Computed values

Formula; Symmetry; Case; Functional; Remark; Result
amorphous MgSiO3; -; reaction Si-O + H2 → Si-H + H-O of one molecule with one Si-O bond, at one 1.63 Å bond picked as typical, with the attacked Si bonded to 4 O, and the leaving O to 1 Si and 2 Mg at angles of 117° and 125° to the bond, at the transition state; r2SCAN+rVV10; "a learned potential made the glass; other bonds change too; the highest of 3 saddles; a higher saddle may lie on the way"; "separation between the Si under attack and the departing O 1.75 Å; Si–H distance (attacked atom to the molecule's attacking atom) 2.17 Å; distance of the transferred hydrogen from the incoming molecule's attacking hydrogen 1.62 Å; distance between the leaving-group oxygen and the transferring hydrogen 0.99 Å"
near-interfacial V_O defect with one H atom added, a-Hf0.5Zr0.5O2 on a-SiO2; -; 0.3 Å from interface 1 on the amorphous Hf0.5Zr0.5O2 side; HISS; "one site in one model; a metastable level in HSE06; the passivant doesn't stay bonded at the defect; includes a wider rearrangement of the stack; the same calculation in HSE06 missed its lab check"; "E(+3/+2) − EV, with EV of amorphous Hf0.5Zr0.5O2 5.52 eV; E(+2/+1) − EV, with EV of amorphous Hf0.5Zr0.5O2 0.77 eV"
rutile GeO2; P42/mnm; Au on Ge's site, charge -1, spin 1, about D2h symmetry, nucleus: Au with 6 O at 2.07 to 2.08 Å, part of the defect and with the most spin; HSE06 hybrid DFT; "transition-metal guests' couplings missed their lab check; the orbital term is left out, and may be large"; "A_iso(¹⁹⁷Au) -142 MHz; ¹⁹⁷Au anisotropic hyperfine coupling b (A∥ = a + 2b) -2.34 MHz"
first intermediate in the aqueous cleavage of the Si-O bond of SiF3-OH by H2PO4⁻; -; "3 further explicit waters, etchant at 1 mol/L, associative path; at this point: adduct"; B3LYP-D4/C-PCM; -; Si–O(leaving group) distance 1.660 Å
4H-SiC; -; carbon–phosphorus defect pair (C_Si–P_Si), on two quasi-cubic Si lattice sites, total spin moment 1 μB in the 0 charge state and 0 μB in the -1 charge state; r2SCAN meta-GGA; "one charge is never the lowest (negative U); such values missed their lab check"; emission FWHM at 0 K for hole capture in charge state -1 0.61 eV
BN; F-43m; Mn on B's site, charge 0, spin 2, about D2d symmetry, nucleus: B with 4 N at 1.54 to 1.58 Å, 2.6 Å from the atom with the most spin, mean of 8 alike; HSE06 hybrid DFT; "the ground state is unsure; the sign means little, as η is near 1"; "¹¹B quadrupolar coupling constant CQ -0.24 MHz; ηQ 0.97"
reaction AlH2(iPr-amd)* → AlH2* + iPr-amd* on Al-terminated Ni2Al3(10-11); -; iPr-amd: N,N'-diisopropylacetamidinate; optB88-vdW//rev-vdW-DF2; this method puts whole depositions too far uphill; reaction energy with each species adsorbed separately -0.33 eV
substitutional gold on an tungsten site in a-W64B20N16; -; mean across local environments, one per site; r2SCAN meta-GGA; "not checked against measurements; a learned potential made the glass; only 2 sites gave a value; sites were chosen for an easy hop of the host's atom"; "energy gained on bringing a W vacancy from far away to a neighbouring site 0.66 eV; migration barrier into a neighboring W vacancy 0.34 eV; vacancy-mechanism activation energy referenced to W self-diffusion, ΔEm − Eb with Eb positive for attraction -1.12 eV"
interfacial Cu replacing Co in the CSL-matched B20 CoSi(001)/TaN(0001) interface with Ta-terminated WC-type TaN; -; A = 1.54 nm² per solute, coincidence lattice of 8:21 surface meshes, azimuthal rotation 0°, TaN strained by -0.5% and -1.5%; GGA-PBEsol; "not checked against measurements; an idealized interface, with no sites tried inside the TaN; the interface was relaxed in a higher electronic state"; minimum segregation energy over all sites, relative to a substitutional site in bulk CoSi (negative if bound) -0.55 eV
bixbyite Y2O3; -; aluminum–vacancy defect pair (Al_Y–V_O), charge -2, on the Y site with 6 O at 2.25 to 2.33 Å, atom: Al with 2 O at 1.83 Å, part of the defect; r2SCAN meta-GGA; the vacancy's electrons may be shared out unevenly; Al Bader charge q (ground state) 0.41 e
surface reaction Si(CH3)(CHCH2)* → SiCH3* + CH2CH* on η2 CuAl(001) (Al/Cu termination, b < c < a setting); -; -; optB88-vdW//rev-vdW-DF2; not checked against measurements; reaction energy with each species adsorbed separately 0.16 eV
reaction Rh(MeCp)(chd)* → Rh(cyclo[C(CH2)CHCHCHCH])(chd)* + H* on Rh(211) precovered with 1.7 (MeCp) per nm²; -; 1.78 nm² cell, chd: 1,3-cyclohexadiene; harmonic transition-state theory on r2SCAN+rVV10//rev-vdW-DF2; "the same calculation in rev-vdW-DF2 missed its lab check on clean surfaces' barriers; an adsorbed state may be short-lived; the layer has a lower arrangement that the search missed; the slab's lower magnetic state isn't used; may be too fast, as any rise to the separated fragments isn't counted"; "log10 kf(200 °C) in s⁻¹ 7.5; log10 kf(300 °C) in s⁻¹ 8.4; log10 kf(400 °C) in s⁻¹ 9.1"
reactant complex of the gas-phase ligand exchange Ni(tmeda)Cl2 + Al(C2H5)3 → Ni(tmeda)(C2H5)Cl + Al(C2H5)2Cl; -; "triplet; tmeda: tetramethylethylenediamine"; PBE0-D3(BJ)//ωB97X-D3(BJ); not checked against measurements; H(298 K) − ΣH(free reactants, 298 K) -86.4 kJ mol⁻¹
Tl-doped 4H-SiC (P6₃mc, 1.56% of C sites substituted, 7.6×10²⁰ cm⁻³); -; periodic supercell, dopant charge state q = 0, h site next to 4 Si, undoped r2SCAN cell parameters, site point group 3m, SOC not included; HSE06 on r2SCAN geometries; "not checked against measurements; another form is close in energy, and other methods may prefer it; one dopant per cell can't show mixed charge states"; number of free charge carriers in the host bands per impurity atom 0.00
nitrided SiO2/4H-SiC(11-20); -; "Si atom (bonded to 1 H at 1.74 Å and 4 C at 1.89 to 1.97 Å; bonded to the added H; 3.7 Å into the 4H-SiC from the interface) at interstitial H (charge -1; 3.7 Å into the 4H-SiC from the interface) in a stack"; HSE06 ΔSCF; "atoms' shifts narrowly missed their lab check; one small model of the interface; the frozen core made Si's shifts 12% too large in test molecules"; EB(Si 2p, with defect) − EB(Si 2p, same atom without defect) -0.64 eV
the second transition state in the aqueous cleavage of the Si-O bond of Si(OSiH3)(CH3)2-OSiH3 (a cluster model of a low-k organosilicate) by H2PO4⁻; -; "3 further explicit waters, etchant at 1 mol/L, associative path; at this point: Si-O breaks and H transfer"; ωB97M-V/SMD//B3LYP-D4; -; "Wiberg bond index of the Si–O bond to the leaving group 0.33; partial charge on the central Si from IAO population analysis 1.65 e; IAO partial charge of the leaving oxygen atom -1.00 e"